Within revM06, Cl substituting for Br in Rb2TeBr4I2 (I4/m) (1 in 20) is found to have a computed widest gap near the Fermi level of 4.192 eV and a computed gap between filled and empty levels of 4.192 eV.